DFT results

formula	symmetry	case	method	remark	density of states within about 0.2 eV of the Fermi energy [states/eV per atom]
TiSi	-	(010) surface slab, ~8 Å thick, outermost Ti replaced by Hf	DFT (r2SCAN)	-	0.603
TiMo5	No. 123	(101) facet, d_slab = 12.0 Å	DFT-PBE	doubtful	0.814
SnGe3	C2/m	-	DFT-PBEsol	-	0.088
Pd3Li	No. 221	(111) facet, d_slab = 9.0 Å	DFT (r2SCAN)	-	1.083
TiS2	No. 164	two-dimensional (2D) nanosheet, number of layers: 2	WC	doubtful	0.149
GeSiCSn	R3m	(11-20) surface, 5.6 Å film	DFT-PBE	-	0.426
BaAgO2	No. 63	(001) facet, d_slab = 6.6 Å	rev-vdW-DF2	-	0.431
CoNiAl2	No. 4	(100) facet, d_slab = 13.7 Å	PW91	-	0.645